Computed values

Within r2SCAN+rVV10, tetragonal Ti4CoSn (space group P4/mcc) is found to have a formation energy of -0.17 eV/atom.

Within DFT-LDA, monoclinic Ag2In3Sn2 (space group C2/m) (remark: doubtful: it includes the strain energy of another functional's geometry) is found to have a formation energy of 0.09 eV/atom.

orthorhombic Sr3Al2Sn2 (space group Immm) was studied in DFT (PBEsol), where its formation energy equals -0.54 eV/atom.

monoclinic Cu2Co2Al7 (space group C2/m) was studied in MS-PBEl (remark: doubtful: it includes the strain energy of another functional's geometry), where its formation energy equals -0.29 eV/atom.

Within PET-OMAD-S (machine-learned potential), Ag4SiGeS6 (space group Cm) is found to have a formation energy of -0.31 eV/atom.

tetragonal NaLi2AgI4 (space group I-42m) was studied in SG4 (remark: doubtful: it includes the strain energy of another functional's geometry), where its formation energy equals -1.01 eV/atom.

Within WC, Mg3PtAu2 (space group P4/mmm) (remark: doubtful: it includes the strain energy of another functional's geometry) is found to have a formation energy of -0.70 eV/atom.

Within DFT (PBEsol), monoclinic Cs2CaZn2SeS3 (space group Cm) is found to have a formation energy of -1.28 eV/atom.

triclinic Y6PbGe3Si4 (space group P1) was studied in DFT (PBEsol), where its formation energy equals -0.77 eV/atom.

cubic Sc6Sn2N (space group Fm-3m) was studied in DFT (PBEsol), where its formation energy equals -0.93 eV/atom.

rhombohedral LiCr2IO6 (space group R3) was studied in r2SCAN meta-GGA (remark: doubtful: it includes the strain energy of another functional's geometry), where its formation energy equals -1.63 eV/atom.

orthorhombic ordered Sc2In0.5Al0.25Ga0.25 (space group Imm2) was studied in HSE06 hybrid DFT, where its formation energy equals -0.45 eV/atom.